Simulation summary

A C atom (in C8H14HfNO; bonded to 3 H and N; one of 2 alike) of the adsorbed product of the step O-Hf(C5H5)(NMe2)2* + MeOH → O-Hf(C5H5)(NMe2)(OMe)* + HNMe2 (earlier: HfCp(NMe2)3 binds at O-H and loses NMe2 as HNMe2) on α-cristobalite SiO2(101) with 4.9 single silanols per nm² (coverage 0.61 per nm²) was studied in r²SCAN ΔSCF on r²SCAN+rVV10 geometries (remark: not checked against measurements; the product may have lower forms), where its C 1s binding energy shift vs. C bound to 3 H and N in HfCp(NMe2)3 vapor equals 0.13 eV, its C 1s XPS binding energy shift due to initial-state effects, relative to C attached to 3 H and N in HfCp(NMe2)3 precursor vapor equals 0.66 eV and its electronic relaxation component of the C 1s core-electron binding energy (CEBE) shift from C coordinated by 3 H and one N in gas-phase (C5H5)Hf[N(CH3)2]3 equals -0.53 eV.
A C atom (bonded to 2 H, C and Ga; C-C 1.52 Å, C-Ga 2.04 Å) of intact adsorbed GaEt3 on adsorbate-free Si(100) with buckled Si-Si dimers in a p(2×2) arrangement (θ = 0.85 nm⁻²) was studied in HSE06 ΔSCF on r²SCAN+rVV10 geometries (remark: not checked against measurements; at best metastable, as a reacted form is lower), where its core-level C 1s binding-energy shift (relative to C bonded to 2 H, C and Ga in gaseous GaEt3) equals -1.40 eV.
A C atom (bonded to 3 H and Si, and to Mo of the surface; one of 2 alike) of intact adsorbed SiMe3(NHSiMe3) on bare Mo(110) (coverage 0.89 per nm²) was studied in PBEsol ΔSCF on r²SCAN+rVV10 geometries (remark: not checked against measurements), where its core-level C 1s binding-energy shift (relative to C bonded to 3 H and Si in gaseous SiMe3(NHSiMe3), after adding the adsorbate-free surface's work function) equals -0.88 eV.
A C atom (bonded to 4 Si at 1.83 to 2.10 Å; 1.3 Å from the defect's centre; 0.7 Å into the 4H-SiC from the interface) at an O vacancy (charge 0; 0.6 Å into the amorphous SiO2 from the interface) in a stack of 4H-SiC(11$\bar{2}$0) with an overlayer of SiO$_{2}$ was studied in HSE06 ΔSCF (remark: atoms' shifts narrowly missed their lab check; one small model of the interface), where its C 1s core-level shift (CLS) referenced to the same atom in the defect-free cell equals -1.39 eV.
Substitutional C on the Al site (C$_\text{Al}$) in alpha-Al$_{2}$O$_{3}$ (charge -1, atom: C with 3 O at 1.50 Å and 1 Al at 2.10 Å, part of the defect) was studied in PBEsol ΔSCF on r²SCAN geometries (remark: such values missed their lab check; less sure, as charge may have moved towards the hole), where its C 1s core-level binding energy shift relative to substitutional C on the Al site in charge state +1 equals -4.20 eV.
Within PBEsol ΔSCF on r²SCAN+rVV10 geometries, a C atom (in C6H17N3Si; bonded to 3 H and N; C-N 1.47 Å; one of 4 alike) of reacted SiH(NMe2)3 (split into C6H18N3Si (on W) and H (on W)) on uncovered (110) face of tungsten (θ = 0.88 nm⁻²) (remark: not checked against measurements; other products may be lower) is found to have a C 1s core-level shift relative to C bonded to 3 H and N in gas-phase SiH(NMe2)3, with the work function of the adsorbate-free surface added of -0.62 eV.
Within r²SCAN ΔSCF on r²SCAN+rVV10 geometries, a C atom (bonded to 3 H and C) of intact adsorbed EtOH on (2×2)-O_fcc/Ir(111) at θ_O = 0.25 (θ = 0.98 nm⁻²) (remark: not checked against measurements) is found to have a core-level C 1s binding-energy shift (relative to C bonded to 3 H and C in gaseous EtOH, after adding the adsorbate-free surface's work function) of -0.65 eV, an initial-state part of the C 1s shift (relative to C bonded to 3 H and C in gaseous EtOH, after adding the adsorbate-free surface's work function) of 1.23 eV and a final-state (screening) part of the C 1s shift (relative to C bonded to 3 H and C in gaseous EtOH, after adding the adsorbate-free surface's work function) of -1.88 eV.
Within PBEsol ΔSCF on r²SCAN+rVV10 geometries, a C atom (bonded to H and 2 C, and to Si of the surface; one of 2 alike) of intact adsorbed CpH on CoSi$_{2}$(111) without adsorbates, its outer trilayer consisting of one Co plane between two Si planes (θ = 0.91 nm⁻²) (remark: not checked against measurements) is found to have a core-level C 1s binding-energy shift (relative to C bonded to H and 2 C in gaseous CpH, 1.35 and 1.49 Å from its heavy neighbours, after adding the adsorbate-free surface's work function) of -1.01 eV.
Within RPBE ΔSCF on r²SCAN+rVV10 geometries, a C atom (bonded to O and Mo, and to Si and Ni of the surface) of intact adsorbed Mo(CO)6 on clean NiSi(010) slab (Miller indices referred to the Pnma cell with b shortest) (θ = 0.89 nm⁻²) (remark: not checked against measurements; the thin slab distorts; the surface is metastable, as it has a lower form; at best metastable, as a reacted form is lower; a bond of the surface opens) is found to have a chemical shift ΔE$_{b}$ of the C 1s photoelectron line after adding the work function of the surface without adsorbates, taking C attached to O and Mo in gas-phase Mo hexacarbonyl as zero of -4.41 eV.
A C atom (bonded to 3 H and C; one of 2 alike) of intact adsorbed acetylacetone (enol) on bare MgO(100) surface (θ = 0.71 nm⁻²) was studied in PBEsol ΔSCF on r²SCAN+rVV10 geometries (remark: not checked against measurements; at best metastable, as a reacted form is lower), where its C 1s XPS chemical shift vs. C bonded to 3 H and one C (1.50 Å bond to its heavy neighbor) in gaseous acetylacetone equals -0.48 eV.
A C atom (bonded to 3 C and Ru; one of 2 alike) of intact adsorbed Ru(EtCp)2 on pristine ($\bar{1}$11) facet of m-HfO$_{2}$ (θ = 0.76 nm⁻²) was studied in PBEsol ΔSCF on r²SCAN+rVV10 geometries (remark: not checked against measurements), where its core-level C 1s binding-energy shift (relative to C bonded to 3 C and Ru in gaseous Ru(EtCp)2) equals 0.14 eV.
Within PBEsol ΔSCF on r²SCAN+rVV10 geometries, a C atom (bonded to 2 H, C and Ga; one of 2 alike) of intact adsorbed GaEt3 on bare amorphous InGaZnO4 (coverage 0.86 per nm²) (remark: not checked against measurements; one small patch, and a learned potential made the glass; partly dissociated, with a bond stretched by over 18%; at best metastable, as a reacted form is lower) is found to have a core-level C 1s binding-energy shift (relative to C bonded to 2 H, C and Ga in gaseous GaEt3) of 0.01 eV.
Within HSE06 ΔSCF on r²SCAN geometries, a Cl–H defect pair (Cl$_\text{C}$–H$_\text{i}$) in 4H-SiC (4H polytype, charge 0, on the C site with 4 Si at 1.88 to 1.90 Å, atom: C with 4 Si at 1.83 to 1.91 Å, 3.1 Å from the defect) (remark: such values missed their lab check) is found to have a ΔE$_{B}$(C 1s) relative to the same site in the perfect lattice of 0.42 eV and a ΔE$_{B}$(C 1s) relative to the perfect-crystal C site average of 0.39 eV.
A C atom (bonded to O and Co, and to Rh of the surface; one of 2 alike) of intact adsorbed CoCp(CO)2 on uncovered (111) face of rhodium (θ = 1.01 nm⁻²) was studied in RPBE ΔSCF on r²SCAN+rVV10 geometries (remark: not checked against measurements; at best metastable, as a reacted form is lower), where its C 1s core-level shift relative to C bonded to O and Co in gas-phase CoCp(CO)2, after adding the work function of the adsorbate-free surface equals -2.05 eV.
Within PBEsol ΔSCF on r²SCAN+rVV10 geometries, a C atom (bonded to 3 H and B; one of 3 alike) of intact adsorbed BMe3 on β-Si$_{3}$N$_{4}$(0001) slab terminated by 6.0 NH$_{2}$ and 6.0 NH per square nanometer of surface (θ = 0.67 nm⁻²) (remark: not checked against measurements) is found to have a core-level C 1s binding-energy shift (relative to C bonded to 3 H and B in gaseous BMe3) of -2.85 eV.
A C atom (in CH3Al; bonded to 3 H and Al) of reacted AlHMe2 (split into CH4Al (on O and Ru) and CH3 (on Ru)) on O-precovered Ru(0001) (0.25 ML, hcp sites, 2×2) (θ = 0.99 nm⁻²) was studied in r²SCAN ΔSCF on r²SCAN+rVV10 geometries (remark: not checked against measurements; other products may be lower; the hole is probably overscreened in this small cell), where its core-level C 1s binding-energy shift (relative to C bonded to 3 H and Al in gaseous AlHMe2, after adding the adsorbate-free surface's work function) equals -0.72 eV and its final-state (screening) part of the C 1s shift (relative to C bonded to 3 H and Al in gaseous AlHMe2, after adding the adsorbate-free surface's work function) equals -1.76 eV.
Within r²SCAN ΔSCF on r²SCAN+rVV10 geometries, a C atom (bonded to 3 H and C; one of 2 alike) of intact adsorbed iPrOH on pristine ($\bar{1}$11) facet of m-ZrO$_{2}$ (θ = 0.75 nm⁻²) (remark: not checked against measurements) is found to have a core-level C 1s binding-energy shift (relative to C bonded to 3 H and C in gaseous iPrOH) of -0.29 eV, an initial-state part of the C 1s shift (relative to C bonded to 3 H and C in gaseous iPrOH) of 0.77 eV and a final-state (screening) part of the C 1s shift (relative to C bonded to 3 H and C in gaseous iPrOH) of -1.06 eV.
A C atom (in C8H12Pt; bonded to 3 C) of reacted Pt(MeCp)Me3 (split into C8H12Pt (on Al and Ru), CH3 (on Al and Ru) and H (on Ru)) on bare RuAl(110) surface (θ = 1.00 nm⁻²) was studied in RPBE ΔSCF on r²SCAN+rVV10 geometries (remark: not checked against measurements; other products may be lower), where its core-level C 1s binding-energy shift (relative to C bonded to 3 C and Pt in gaseous Pt(MeCp)Me3, after adding the adsorbate-free surface's work function) equals -1.97 eV.